Simulation summary

formula; space group; theory; result
CaAu4In; Cmmm; r2SCAN; "average atomic basin volume of calcium from Bader analysis 11.9 Å³; average atomic basin volume of gold from Bader analysis 22.6 Å³; average atomic basin volume of indium from Bader analysis 17.1 Å³"
monoclinic Zr5Se8; No. 8; r²SCAN+rVV10; "average atomic basin volume of zirconium from Bader analysis 14.3 Å³; average atomic basin volume of selenium from Bader analysis 29.4 Å³"
KRuH2Cl8; P-1; r²SCAN+rVV10; "average atomic basin volume of potassium from Bader analysis 21.9 Å³; average atomic basin volume of ruthenium from Bader analysis 11.8 Å³; average atomic basin volume of hydrogen from Bader analysis 3.4 Å³; average atomic basin volume of chlorine from Bader analysis 28.6 Å³"
monoclinic K2MnV4O12; No. 14; r²SCAN+U; "average atomic basin volume of potassium from Bader analysis 19.4 Å³; average atomic basin volume of manganese from Bader analysis 9.4 Å³; average atomic basin volume of vanadium from Bader analysis 7.8 Å³; average atomic basin volume of oxygen from Bader analysis 17.6 Å³"